| Compound | Symmetry | Functional | Incompressibility [GPa] |
|---|---|---|---|
| rhombohedral BiInSe2 | R-3m, No. 166 | r2SCAN+rVV10 | 40 |